Simulation summary

Calculations on Ti$_{2}$CuAl$_{9}$ (P-3m1) with r²SCAN-L yield a mean density of states in a window of roughly ±0.4 eV centred on E$_{F}$ of 0.409 states/eV per atom.
Calculations on YZr$_{2}$N$_{3}$ (I4/mmm) ((001)-plane biaxial strain: -0.5%) with r2SCAN yield a calculated band gap of 0.00 eV.
With r2SCAN, we obtain for Ca4HgO5 (I4/m) (on the lattice of Cd4HgO5) a nearest-neighbor distance averaged over all atoms of 2.323 Å and an avg. NN distance at the Ca site (6 neighbors) of 2.356 Å.
Calculations on AgIr$_{2}$CuAl$_{4}$ (P4mm) with PBEsol yield a ρ(300 K) of 14.5 μΩ·cm.
With DD-RSH-CAM, we obtain for K$_{6}$OTe$_{2}$ (Fm-3m) a calculated lowest direct bandgap of 2.733 eV.
With HSE06, we obtain for cristobalite-type AlPO$_{4}$ (I-4) ((001)-plane biaxial strain: -3%) a lattice strain Δd/d$_{0}$ of the (001) planes of 1.328 %.
With PET-MAD-S 1.6 (machine-learned potential), we obtain for half-Heusler TiPdSn an atomic volume of 19.6 Å^3/atom.
With r2SCAN, we obtain for Mg$_{2}$Cd$_{3}$S$_{4}$Se (Imm2) a calculated lowest direct bandgap of 2.139 eV.